Computed values

crystal, case, method, nearest-neighbour distance from adsorbate Ru to surface Ru [angstrom], shortest C–Ru bond length between adsorbate and surface [angstrom], shortest H–Ru bond length between adsorbate and surface [angstrom], largest C-C bond length inside the adsorbate [angstrom], largest Ru-C bond length inside the adsorbate [angstrom], C–H bond length in the adsorbate [angstrom]
Ru(CH2CHCHCH)(PhEt) adsorbed on Ru(0001), PhEt: ethylbenzene, rev-vdW-DF2, 2.57, 2.10, 1.94, 1.52, 2.30, 1.16